{"compound": "ThSb", "space_group": "Pm-3m", "method": "PBEsol", "computed band gap [eV]": 0.00}
{"compound": "ScIn4N5", "system": "(100) film, about 7 Å thick ({310} on the underlying cubic axes)", "method": "v2-sregTM", "computed band gap [eV]": 0.00}
{"compound": "Sc4Y2AsS5", "space_group": "P1", "method": "HISS", "computed band gap [eV]": 0.00}
{"compound": "B2PAs(110) slab", "space_group": "I-42d", "system": "11.5 Å thin film", "method": "HISS", "computed band gap [eV]": 1.35}